Calculated properties

| formula | space group | functional | lowest optical phonon at the zone centre (negative if imaginary) [cm⁻¹] |
|---|---|---|---|
| NbFeGa5 | P4/mmm, no. 123 | PET-OMat-S (machine-learned potential) | 86.84 |